MAB phase manganese aluminium boride (151) (Cmmm, #65); r2SCAN; specific surface energy: 2.3 J/m^2
K2Nb5O9 (001) (P4/mmm, #123); r2SCAN; specific surface energy: 0.9 J/m^2
KNbSe2 (0001) (P6_3/mmc, #194); r2SCAN+rVV10; specific surface energy: 0.7 J/m^2
Li3CoH6 (20-1) (C2/m, #12), ISPIN = 1; r2SCAN; specific surface energy: 0.5 J/m^2
Mg2TiNbO5N (211) (P1, #1); r2SCAN; specific surface energy: 1.2 J/m^2
V3Mn3C (100) (Fd-3m, #227); PBEsol; specific surface energy: 3.6 J/m^2
ClO2F (P212121), (001) surface; r2SCAN; specific surface energy: 0.0 J/m^2
Ni5O8 (01-15) (R-3m, #166); r2SCAN+U (remark: may be polar); specific surface energy: 1.2 J/m^2
MoMnRu6 (10-10) (P-6m2, #187); r2SCAN+rVV10; specific surface energy: 3.1 J/m^2
La4SbO4I (001) (C2/m, #12); r2SCAN+D4; specific surface energy: 0.7 J/m^2
beryllium silicon nitride (01-13) (P3m1, #156); r2SCAN (remark: may be polar); specific surface energy: 2.0 J/m^2
CsAgI2 (C2/c), (10-1) surface; r2SCAN (remark: perhaps lowered by a distortion); specific surface energy: 0.1 J/m^2
MnIr3Ga2 (11-20) (P-3m1, #164); r2SCAN; specific surface energy: 1.9 J/m^2
barium carbonate (10-11) (P-6c2, #188); r2SCAN; specific surface energy: 0.2 J/m^2
NaSrP (211) (P4/nmm, #129); r2SCAN+rVV10; specific surface energy: 0.7 J/m^2
Y7Mg2H10 (001) (I4/mmm, #139); r2SCAN; specific surface energy: 1.1 J/m^2
V9Os3Ir2B22 (P-6m2), (10-10) surface; r2SCAN; specific surface energy: 3.5 J/m^2
AgGaS2 (R-3m), (11-26) surface; r2SCAN; specific surface energy: 0.2 J/m^2
Ti4GeN3 (10-12) (P6_3/mmc, #194); r2SCAN; specific surface energy: 1.9 J/m^2
Ta12W12Os5Au3 (110) (Im-3, #204); r2SCAN; specific surface energy: 3.1 J/m^2
NbRh3 (Pm-3m), (221) surface; r2SCAN; specific surface energy: 2.7 J/m^2
Ga2Sb2S (11-20) (P-6m2, #187); r2SCAN+rVV10 (remark: perhaps lowered by a distortion); specific surface energy: 0.3 J/m^2
V2O5 (Cc), (010) surface; r2SCAN (remark: perhaps lowered by a distortion); specific surface energy: 0.6 J/m^2
Fe8NiRh7 (211) (Pm-3m, #221); r2SCAN; specific surface energy: 2.3 J/m^2